DFT results

[DFT (r2SCAN)] Co6GeW (Fm-3m): maximum local magnetic moment = 1.30 Bohr magnetons, magnetisation μ_0M = 0.00 T, absolute value of the spin polarization at E_F = 0.00 %, energy by which FM order is favored over the best competing order = -5 meV per magnetic atom
[r2SCAN+rVV10] AlSe3Ti (R3m) (remark: the magnetic order is undecided): maximum local magnetic moment = 0.80 Bohr magnetons, magnetisation μ_0M = 0.10 T, absolute value of the spin polarization at E_F = 100 %, energy by which FM order is favored over the best competing order = 0.0 meV per magnetic atom